DFT results

LAK on r2SCAN geometries predicts that an O atom (bonded to 2 In and 2 Ga; 3.77 Å from the defect) at interstitial H (charge -1; as H on metal; nearest metals Ga at 1.6 Å, Ga at 1.8 Å, Ga at 2.8 Å, In at 3.0 Å and Ga at 3.2 Å) in amorphous In-Ga-Zn-O (In:Ga:Zn = 1:2:1) (remark: such values missed their lab check; a learned potential made the glass; usually not the lowest form at this charge) has a ¹⁷O NMR quadrupolar coupling parameter C_Q of -2.05 MHz.

TASK on r2SCAN geometries gives silicon-doped GaAlAs2 (P-4m2) containing 3.4×10²⁰ cm⁻³ of substitutional Si_As (1.56% of that sublattice) (ordered alloy, neutral dopants in a periodic supercell, undoped r2SCAN lattice parameters, without SOC) (remark: the same calculation in HSE06 missed its lab check) a hole optical effective mass of 0.496 mₑ and an unscreened free-carrier plasma energy of 0.975 eV.